Q: What does transition-state theory on r²SCAN+rVV10 give for one He atom on free-standing graphene with a 21.8° tilt boundary of pentagons and heptagons (remark: not checked against measurements; rough, by a factor of ten or more; no tunnelling)?
A: The log10 of the number of permeation-barrier crossings per pore per second from feed gas at 1 bar and 25 °C is -88.6, the per-pore permeation prefactor as log₁₀(A/s⁻¹), from the free gas at 25 °C and 1 bar is 4.2, the log10 of the number of permeation-barrier crossings per pore per second from feed gas at 1 bar and 400 °C is -35.7 and the per-pore permeation prefactor as log₁₀(A/s⁻¹), from the free gas at 400 °C and 1 bar is 5.4.

Q: What does r2SCAN meta-GGA give for (110) surface of CsCl-type RuSi after random deposition of 15.6 O atoms per nm² and annealing (mean of 2 samples, 96 Å² surface cell) (remark: not checked against measurements; a wider cell would probably scatter more)?
A: The share of surface-reflected electrons that conserve k∥ is 0.73 and the R$_{inter}$ (fraction of electrons reflected into another band) is 0.30.